Calculated properties

Formula; Case; Method; Result
clean Si(001)-(2×1) surface; reaction SiH2Cl2(g) → SiHCl2* + H* (dissociative adsorption) at the two atoms of one dimer (bare Ge and bare Ge), slab model with a 2.36 nm² lateral cell; r²SCAN+rVV10; "Si–Ge distance for the bond formed in the reaction, in the product 2.36 Å; H–Ge distance for the bond formed in the reaction, in the product 1.53 Å"
H-covered Ge(110); "reaction SiCl4(g) + H* → SiCl3* + HCl(g) (exchange with a surface group; the two bonds swap partners) at a surface Ge atom, slab model with a 1.36 nm² lateral cell"; r²SCAN+rVV10; Si–Ge distance for the bond formed in the reaction, in the product 2.39 Å